Computed values

compound, space group, theory, result
Y3Fe2Ni7, R-3m, r2SCAN, shear modulus 61.7 GPa; Young's modulus 160 GPa; Poisson ratio 0.30; density 7.51 g/cm³; hydrostatic bulk modulus 132 GPa; universal anisotropy index 0.17
Sc-Rh-Ir compound Sc5Rh4Ir, "P4/mmm, #123", r2SCAN, bulk modulus 157 GPa
La-Ag-Zn compound LaAg2Zn3, "Cmcm, #63", r2SCAN, "electrons per atom (filled shells, Zn 3d) 10; band centre from the Fermi level (filled shells, Zn 3d) -7.47 eV"
Ti-Nb-In compound TiNb12In3, "Pmmm, #47", r2SCAN, "electrons per atom (filled shells, In 5p) 2.3; band centre from the Fermi level (filled shells, In 5p) -2.53 eV"
Sc-Zn-Ga compound ScZnGa2, "P4/mmm, #123", r2SCAN, "electrons per atom (filled shells, Sc 3d) 2.2; band centre from the Fermi level (filled shells, Sc 3d) -1.97 eV; electrons per atom (filled shells, Zn 3d) 9.9; band centre from the Fermi level (filled shells, Zn 3d) -7.57 eV; electrons per atom (filled shells, Ga 4s) 1.2; band centre from the Fermi level (filled shells, Ga 4s) -6.47 eV"
Mg5RhPd4, P4/mmm, r2SCAN, states at the Fermi level per eV per atom of its element (Rh 4d) 0.23; states at the Fermi level per eV per atom of its element (Pd 4d) 0.13
ThCr2Si2-type SrCo2P2, I4/mmm, r2SCAN, states at the Fermi level 0.47 per eV per atom
Li2NiMn2O6, Cmce, r2SCAN+U, Curie Weiss temperature -22 K